{"formula": "rhombohedral ordered GaP0.4Sb0.6", "sg": "R3m, rhombohedral", "case": "(11-20) facet, 8.3 Å thick layer", "xc": "PBEsol", "E_surf [J/m^2]": 0.52}
{"formula": "LaIrIn2", "sg": "Cmcm", "case": "(001) surface, 12.2 Å film", "xc": "PBEsol", "E_surf [J/m^2]": 1.19}
{"formula": "tetragonal AuPt3", "sg": "P4/mmm, tetragonal", "case": "(110) facet, 7.9 Å thick layer", "xc": "HSE06", "remark": "doubtful: it includes the strain energy of another functional's geometry", "E_surf [J/m^2]": 1.65}
{"formula": "tetragonal AgY4", "sg": "I4/mmm, tetragonal", "case": "(101) facet, 3.5 Å thick layer", "xc": "PBEsol", "E_surf [J/m^2]": 1.17}